Calculated properties

formula	symmetry	system	theory	remark	photon energy at which the absorption coefficient reaches 1 μm⁻¹ [eV]
hexagonal lithium barium arsenide LiBaAs	P63/mmc, No. 194	-	r2SCAN+rVV10 with independent particles and HSE06's gap, where absorption reaches 1 per μm	-	1.58
rhombohedral rubidium gold antimonide Rb3Au3Sb2	R-3m, No. 166	-	an independent-particle absorption spectrum (r2SCAN, shifted to HSE06's gap)	by direct transitions alone, 0.46 eV above the indirect gap	2.08
rhombohedral BTO	-	-	r2SCAN with independent particles and HSE06's gap, where absorption reaches 1 per μm	by direct transitions alone, 0.37 eV above the indirect gap	4.33
orthorhombic lithium strontium antimonide LiSrSb	Pnma, No. 62	gap: HSE06, wavelength: 589, thickness: 500	r2SCAN+rVV10 with independent particles and HSE06's gap, where absorption reaches 1 per μm	-	1.75
monoclinic potassium copper gold arsenide K3Cu2AuAs2	C2/m, No. 12	-	r2SCAN+rVV10 with independent particles and HSE06's gap, where absorption reaches 1 per μm	-	1.76
Hg3SiF6	C2/m	-	an independent-particle absorption spectrum (r2SCAN, shifted to HSE06's gap)	by direct transitions alone, 0.33 eV above the indirect gap	3.13
monoclinic RbSbS2	C2/c, No. 15	gap: HSE06, wavelength: 589, thickness: 500	r2SCAN with independent particles and HSE06's gap, where absorption reaches 1 per μm	by direct transitions alone, 0.18 eV above the indirect gap	2.68
rhombohedral cadmium phosphorus triselenide	R-3, No. 148	-	r2SCAN+rVV10 with independent particles and HSE06's gap, where absorption reaches 1 per μm	by direct transitions alone, 0.62 eV above the indirect gap	2.76
tetragonal Ca11Si4O18S	I4/mmm, No. 139	-	r2SCAN with independent particles and HSE06's gap, where absorption reaches 1 per μm	-	5.14
hexagonal boron sulfide	P63/m, No. 176	-	r2SCAN+rVV10 with independent particles and HSE06's gap, where absorption reaches 1 per μm	by direct transitions alone, 0.14 eV above the indirect gap	3.02
tetragonal CuSrSeF	P4/nmm, No. 129	-	r2SCAN+rVV10 with independent particles and HSE06's gap, where absorption reaches 1 per μm	-	2.63
orthorhombic cesium lithium oxide CsLiO2	Cmcm, No. 63	-	r2SCAN with independent particles and HSE06's gap, where absorption reaches 1 per μm	by direct transitions alone, 0.22 eV above the indirect gap	4.12
tetragonal zircon BVO	I41/amd, No. 141	gap: own, wavelength: 589, thickness: 500	r2SCAN with independent particles and r2SCAN's gap, where absorption reaches 1 per μm	-	2.87
Na3InSiS4	P21	-	r2SCAN with independent particles and HSE06's gap, where absorption reaches 1 per μm	by direct transitions alone, 0.08 eV above the indirect gap	3.10
Ba2SbCl	R-3m	-	r2SCAN+rVV10 with independent particles and HSE06's gap, where absorption reaches 1 per μm	by direct transitions alone, 0.14 eV above the indirect gap	1.54
orthorhombic barium tantalum sulfide BaTa2S4	Pmm2, No. 25	-	r2SCAN+rVV10 with independent particles and HSE06's gap, where absorption reaches 1 per μm	by direct transitions alone, 0.34 eV above the indirect gap	1.29
CsCuTiSe3	Cmc21	gap: own, wavelength: 589, thickness: 500	r2SCAN+rVV10 with independent particles and r2SCAN+rVV10's gap, where absorption reaches 1 per μm	by direct transitions alone, 0.10 eV above the indirect gap	0.63
orthorhombic Zn4Ge3Mo3O16	Pmc21, No. 26	-	r2SCAN with independent particles and HSE06's gap, where absorption reaches 1 per μm	by direct transitions alone, 0.02 eV above the indirect gap	3.10
B3AsSe6	Pa-3	gap: HSE06, wavelength: 405, thickness: 500	r2SCAN with independent particles and HSE06's gap, where absorption reaches 1 per μm	-	3.40
orthorhombic SnBrCl	Pnma, No. 62	-	r2SCAN+rVV10 with independent particles and HSE06's gap, where absorption reaches 1 per μm	by direct transitions alone, 0.36 eV above the indirect gap	3.91
TiMoB2O8	I-4m2	gap: HSE06, wavelength: 589, thickness: 500	r2SCAN with independent particles and HSE06's gap, where absorption reaches 1 per μm	by direct transitions alone, 0.14 eV above the indirect gap	3.02
trigonal thallium zirconium fluoride Tl2ZrF6	P-3m1, No. 164	gap: HSE06, wavelength: 180, thickness: 500	r2SCAN+rVV10 with independent particles and HSE06's gap, where absorption reaches 1 per μm	by direct transitions alone, 0.26 eV above the indirect gap	6.24
monoclinic indium gallium selenide InGa2Se3	C2/m, No. 12	-	r2SCAN+rVV10 with independent particles and HSE06's gap, where absorption reaches 1 per μm	-	1.57
monoclinic SnOF2	C2/c, No. 15	-	r2SCAN+rVV10 with independent particles and HSE06's gap, where absorption reaches 1 per μm	by direct transitions alone, 0.39 eV above the indirect gap	4.04
CsTaF6	R-3	gap: HSE06, wavelength: 589, thickness: 500	r2SCAN with independent particles and HSE06's gap, where absorption reaches 1 per μm	by direct transitions alone, 0.06 eV above the indirect gap	8.74
T2-Al2MgC2	P-3m1, No. 164	gap: HSE06, wavelength: 589, thickness: 500	r2SCAN with independent particles and HSE06's gap, where absorption reaches 1 per μm	by direct transitions alone, 1.34 eV above the indirect gap	3.84
tetragonal cesium osmium tungsten oxide Cs2OsWO8	I-42m, No. 121	gap: own, wavelength: 589, thickness: 500	r2SCAN with independent particles and r2SCAN's gap, where absorption reaches 1 per μm	-	1.23
InAl2P3	Imm2	gap: HSE06, wavelength: 589, thickness: 500	r2SCAN+rVV10 with independent particles and HSE06's gap, where absorption reaches 1 per μm	by direct transitions alone, 1.01 eV above the indirect gap	3.21
K2Ti2O5	C2/m	-	r2SCAN with independent particles and HSE06's gap, where absorption reaches 1 per μm	-	5.10
In2Sn17	P1	-	r2SCAN+rVV10 with independent particles and HSE06's gap, where absorption reaches 1 per μm	by direct transitions alone, 0.16 eV above the indirect gap	1.09
monoclinic ThBr2Cl2	C2/m, No. 12	-	r2SCAN+rVV10 with independent particles and HSE06's gap, where absorption reaches 1 per μm	by direct transitions alone, 0.10 eV above the indirect gap	4.88
rhombohedral cesium dibromochloride	R3m, No. 160	-	r2SCAN+rVV10 with independent particles and HSE06's gap, where absorption reaches 1 per μm	by direct transitions alone, 0.27 eV above the indirect gap	3.56